[rev-vdW-DF2//r2SCAN+rVV10] clean Y2O3(111) slab with the bixbyite structure, ligand transfer O* + Hacnac → O-H* + acnac* (acnac = 4-iminopent-2-en-2-olate), which hands acnac to a top Y atom (originally bonded to 5 O), 1.94 nm² cell (remark: not checked against measurements): adsorption energy of the reactant in the initial state, negative when bound = -1.66 eV
[binary-encounter-Bethe (BEB) theory on G0W0 levels//ωB97X-D3(BJ)] gaseous BMe2(OH), name: hydroxydimethylborane (remark: not checked against measurements): total cross section for ionization by electron impact at 100 eV = 9.89 Å², total cross section for ionization by electron impact at 200 eV = 7.95 Å², total cross section for ionization by electron impact at 500 eV = 4.70 Å², total cross section for ionization by electron impact at 1000 eV = 2.86 Å²
[PBEsol ΔSCF on r2SCAN+rVV10 geometries] Si(100)-(2×1) with every dimer capped by one OH and one H, the OH groups aligned on one side of the row, C atom (in C12H31MoN4; bonded to 3 H and N; C-N 1.47 Å; one of 2 alike) of reacted Mo(NtBu)2(NMe2)2 (turned into C12H31MoN4 (with H from the slab, on O)), coverage 0.42 per nm² (remark: its lab check passed, but had no case like this; the surface is metastable, as it has a lower form; other products may be lower): binding energy E_b of the carbon 1s level with respect to the vacuum level of the surface without adsorbates (calibrated to one measured line) = 289.85 eV
[harmonic transition-state theory on RPBE//rev-vdW-DF2] MoF6* dissociation to MoF5* + F* on CO/Mo(321) with 7.2 CO species/nm², 1.11 nm² cell (remark: the layer rearranges into a higher form than its reference, and a lower one may exist; may be too fast, as any rise to the separated fragments isn't counted): log10 of the probability of reaction per impinging gas molecule at 300 °C, provided the layer does not block it = -4.9
[HSE06] baddeleyite-type HfO2, pair made of Nb on the Hf site and an O self-interstitial, in its lowest form at each charge (remark: the supercell may bias an open shell's anisotropy; not checked against measurements): change in formation energy per unit tensile biaxial strain in the (001) plane for charge state -2 with the Fermi level at the valence band maximum = 22 meV/%, formation energy strain slope, uniaxial tension ∥ [100], q = -2, E_F − E_VBM = 0 = 10 meV/%
[r2SCAN+rVV10] a parallel bilayer of WSi2N4 sliding from AbBcBbA BcCaCcB to AbBcBbA CaAbAaC stacking, under a vertical pressure of 2 GPa, sites lettered from the bottom, anions in capitals (remark: not checked against measurements): in-plane lattice constant held at the single-layer value = 2.895 Å, change in the electrostatic potential step (top vacuum minus bottom vacuum) = -384.8 mV, switchable vertical polarization in 2D (half the absolute difference in areal dipole density between the two states) = 1.704 pC/m, energy barrier to lateral sliding of the layers = 19.69 meV per unit cell, sliding energy barrier per unit area = 2.713 meV/Å², max. interlayer shear stress = 811 MPa
[harmonic transition-state theory on optB88-vdW//rev-vdW-DF2] the reaction W(CH3)6* → W(CH3)5* + CH3* on Si-terminated tetragonal WSi2(112) precovered with 14.5 Si per nm², 1.24 nm² cell (remark: the same calculation in rev-vdW-DF2 missed its lab check on clean surfaces' barriers; the search may have missed a lower arrangement of the layer; may be too fast, as any rise to the separated fragments isn't counted): base-10 logarithm of the reactive sticking coefficient at 300 °C = -3.6
[harmonic transition-state theory on rev-vdW-DF2] *Al(C2H5)2F → *Al(C2H5)2 + *F on the Al/Ru-terminated RuAl(110) facet (remark: this method missed its lab check on barriers): 200 °C forward rate constant, log10(k/s⁻¹) = 7.7, 300 °C forward rate constant, log10(k/s⁻¹) = 8.9, 400 °C forward rate constant, log10(k/s⁻¹) = 9.5, log10 of the site-normalized backward rate constant in s⁻¹ at unit coverages, 300 °C = 13.0, base-10 logarithm of the reactive sticking coefficient at 300 °C = 0.0
[DD-PBE0 on HSE06 geometries] rutile (TiO2), Zn on the Ti site, charge -1, spin 1/2, about Cs symmetry (remark: this charge is never the stable one): N↑ − N↓ summed over all O atoms = 1.06 electrons, N↑ − N↓ summed over all Ti atoms = -0.07 electrons, N↑ − N↓ summed over all Zn atoms = 0.00 electrons
[rev-vdW-DF2] Al(CH3)2Cl adsorbed on Al/Rh-terminated RhAl(110) precovered with 3.0 CH2CHCH2 per nm², 1.01 nm² cell: shortest Al–Rh bond length between adsorbate and surface = 2.58 Å, shortest Cl–Rh bond length between adsorbate and surface = 2.55 Å, maximum Al-C bond length within the adsorbate = 2.00 Å, Al-Cl bond length of the adsorbed species = 2.35 Å
[rev-vdW-DF2] SiHCl3 adsorbed on Co/Si-terminated CoSi(100) precovered with 3.4 CO per nm², 1.17 nm² cell (remark: an adsorbed state may be short-lived): q_Bader(ads) = -0.17 e, ΔΦ (after minus before adsorption) = 0.27 eV, wavenumber of the stiffest harmonic adsorbate mode = 1926 cm^-1
[optB88-vdW//rev-vdW-DF2] bond cleavage in SiClN(CH3)2* to yield N(CH3)2* and SiCl* on the Si-terminated HfSi(210) slab (bulk cell with b < c < a) (remark: not checked against measurements): ΔE_rxn (species adsorbed separately) = 0.42 eV
[r2SCAN+rVV10] polar orthorhombic (Pca21) ZrO2 with Y on 6.25% of the cation sites and Cl on 3.12% of the anion sites, stress-free, one quasi-random Zr30Y2O62Cl2 cell (remark: not checked against measurements): Hill average of the bulk modulus, K_H = 192 GPa, G_VRH = 100 GPa
[HISS] ordered Hf0.5Zr0.5O2 (space group Pc), Ta on the Hf site, net spin 0 μB at charge +1 and 1 μB at charge 0: mass-weighted lattice relaxation ΔQ between the +1 and 0 charge states = 1.55 amu^½ Å, ΔR_max between charge states +1 and 0 = 0.12 Å
[DD-PBE0 on HSE06 geometries] h-BN, pair made of C on the B site and C on the N site, at the measured lattice, charge -1, spin 1/2, about C2v symmetry, nucleus: B with 3 N at 1.44 to 1.46 Å, 4.35 Å from the atom with the most spin: isotropic ¹¹B hyperfine coupling constant = 1.84 MHz, dipolar hyperfine coupling T of ¹¹B (A∥ = a_iso + 2T) = 1.05 MHz, ¹¹B quadrupolar coupling constant C_Q = 3.60 MHz, site spin magnetisation (Voronoi-cell integration) = 0.016 electrons
[r2SCAN+rVV10] M-phase (P21/c) ZrO2 (-111) film with 6 layers of metal ions and vacuum on both sides, bare, doped with 2 Sm for Zr and 1 O vacancy per 44 Å² cell, dopants in the middle layers (remark: not checked against measurements): samarium dissolution energy (bixbyite Sm2O3 in, monoclinic ZrO2 out) = 0.715 eV per Sm, absolute value of the change in the vacuum potential jump on dopant incorporation = 0.51 eV
[rev-vdW-DF2] elementary step TaF5* → TaF4* + F* on the Si termination of TaSi2(10-12) at 17.7 nm⁻² Ta precoverage, 1.53 nm² cell (remark: the layer has a lower arrangement that the search missed; the surface itself rearranges; a lower path, on which other bonds change too, may exist): Ta-F bond length in the transition state (breaking bond) = 2.53 Å, transition-state imaginary-mode wavenumber with immobile slab atoms, sign dropped = 174 cm^-1, net QTAIM charge on the adsorbate in the transition state = -2.24 e, ZPE(TS) − ZPE(reactant state) = -0.02 eV
[PBEsol] hydroxylated wurtzite ZnO(10-10), with 3.0 terminal OH, 3.0 bridging OH and 3.0 H2O per nm², band of the Zn-O stretch of OH bonded to Zn (4 modes per cell), 1.3 nm² cell (remark: such values missed their lab check in r2SCAN+rVV10): ω_harm (intensity-weighted mean) = 466 cm^-1
[RPBE//r2SCAN+rVV10] adsorbate-free amorphous InGaZnO4, reaction AlMe2(OiPr) → AlMe(OiPr)* + Me* (dissociative adsorption), 1.16 nm² cell (remark: r2SCAN+rVV10 missed its lab check on barriers; a lower path may exist; one patch of a glass that a learned potential made): energy barrier relative to the adsorbed reactants = 0.93 eV, transition-state energy relative to the separated reactants = -0.74 eV, barrier ΔE‡ to the back reaction = 0.19 eV
[HSE06 ΔSCF on r2SCAN geometries] sinoite (Si2N2O), Ge on the Si site, charge -2, atom: O with 1 Si at 1.60 Å and 1 Ge at 1.83 Å, 1.8 Å from the defect (remark: such values missed their lab check; metastable, as the same atoms form a lower defect): ΔBE(O 1s) vs. defect-free bulk = -2.96 eV
[RPBE-D3//r2SCAN+rVV10] SF6 adsorbed on α-cristobalite SiO2(101) with 4.9 F per nm², coverage 0.61 per nm², intact (remark: not checked against measurements): energy of adsorption, negative when adsorption is favorable = -0.18 eV
[RPBE//rev-vdW-DF2] reaction Ni(iPr-amd)2* → Ni(CH3CH(CH3)NC(CH2)NCH(CH3)CH3)(iPr-amd)* + H* on Ni/Si-terminated NiSi(111) precovered with 0.6 iPr-amd per nm², 1.54 nm² cell, iPr-amd: N,N'-diisopropylacetamidinate: TS energy vs. gas-phase reactant = 3.09 eV
[RPBE ΔSCF on r2SCAN+rVV10 geometries] bare, unpassivated (001) surface of the C54 polymorph of TiSi2, S atom (bonded to 2 Si and Ti of the surface) of reacted SF4 (split into S (on Si and Ti), 3 × F (on Ti) and F (on Si and Ti)), coverage 0.64 per nm² (remark: not checked against measurements; the thin slab distorts; the surface is metastable, as it has a lower form; other products may be lower): work-function-corrected S 2p3/2 binding energy shift vs. S with 4 bonded F neighbours in SF4 vapour (Φ of the adsorbate-free surface added) = -11.19 eV
[r2SCAN ΔSCF] amorphous In-Ga-Zn oxide (In:Ga:Zn = 2:1:1), O atom (of a hydroxyl; neighbours In at 2.12 Å (which has 6 O), In at 2.12 Å (6 O); H at 0.966 Å; 0.97 Å from the defect) at interstitial H (charge +1; as a hydroxyl; nearest metals In at 2.5 Å, In at 2.5 Å, Ga at 2.5 Å, Ga at 2.5 Å and In at 2.9 Å) (remark: a learned potential made the glass; without the cell's charged background, about 0.2 eV higher per unit of positive charge): O 1s chemical shift in binding energy, referenced to the average of all O sites in the defect-free film = 1.69 eV